Simulation summary

Mg14GaAl (Amm2)
functional: DFT (r2SCAN)
elastic constant (C11): 78.4 GPa
elastic constant (C12): 26.3 GPa
elastic constant (C13): 24.1 GPa
elastic constant (C22): 66.1 GPa
elastic constant (C23): 35.2 GPa
elastic constant (C33): 68.6 GPa

Ba$_2$Mg$_6$Al (C2/m)
functional: DFT (r2SCAN)
quadrupole coupling size (Al): 6.17 MHz
highest NQR line (Al): 1.78 MHz